Calculations on triclinic NiV2O6 with r2SCAN with the gap of HSE06, with independent particles yield an Im(ñ) of the film at 248 nm of 1.13 and a n_film(248 nm) of 2.74.
With r2SCAN with the gap of HSE06, with independent particles, we obtain for SnVO4 in Cmmm an Im(ñ) of the film at 248 nm of 0.67 and a n_film(248 nm) of 3.01.
Calculations on antiperovskite Ba3SnO in Pm-3m with r2SCAN+rVV10, with independent particles yield an Im(ñ) of the film at 248 nm of 1.95 and a n_film(248 nm) of 1.26.
With r2SCAN, with independent particles, we obtain for ullmannite-type PdSbS in P213 an Im(ñ) of the film at 248 nm of 1.96 and a n_film(248 nm) of 1.73.
Calculations on Sr2FeTaO6 in P21/c with r2SCAN with the gap of HSE06, with independent particles yield an Im(ñ) of the film at 248 nm of 0.49 and a n_film(248 nm) of 2.73.
With r2SCAN+U with the gap of HSE06, with independent particles, we obtain for fingerite (Cu11V6O26) an Im(ñ) of the film at 248 nm of 0.75 and a n_film(248 nm) of 2.70.
With r2SCAN, with independent particles, we obtain for L10 NiCu in P4/mmm an Im(ñ) of the film at 248 nm of 1.59 and a n_film(248 nm) of 1.85.
Calculations on MnV2O5 in Cmcm with r2SCAN with the gap of HSE06, with independent particles yield an Im(ñ) of the film at 248 nm of 0.70 and a n_film(248 nm) of 2.31.
Calculations on pyrochlore Lu2V2O7 with r2SCAN+U with the gap of HSE06, with independent particles yield an Im(ñ) of the film at 248 nm of 0.72 and a n_film(248 nm) of 2.63.
Calculations on GeVO4 in Cmmm with r2SCAN+U with the gap of HSE06, with independent particles yield an Im(ñ) of the film at 248 nm of 1.17 and a n_film(248 nm) of 2.73.
With r2SCAN, with independent particles, we obtain for Li6ZnGe2 in P3m1 an Im(ñ) of the film at 248 nm of 2.73 and a n_film(248 nm) of 1.22.
With r2SCAN with the gap of HSE06, with independent particles, we obtain for c-In2O3 an Im(ñ) of the film at 248 nm of 0.38 and a n_film(248 nm) of 2.16.
Calculations on La6IrO12 in R-3 with r2SCAN with the gap of HSE06, with independent particles yield an Im(ñ) of the film at 248 nm of 0.04 and a n_film(248 nm) of 2.15.
With r2SCAN, with independent particles, we obtain for Sr3RuO6 in P21/c an Im(ñ) of the film at 248 nm of 0.07 and a n_film(248 nm) of 2.23.
With r2SCAN, with independent particles, we obtain for 1T-TiTe2 in P-3m1 an Im(ñ) of the film at 248 nm of 2.06 and a n_film(248 nm) of 1.58.
Calculations on lautite (CuAsS) in Pnma with r2SCAN, with independent particles yield an Im(ñ) of the film at 248 nm of 1.08 and a n_film(248 nm) of 2.10.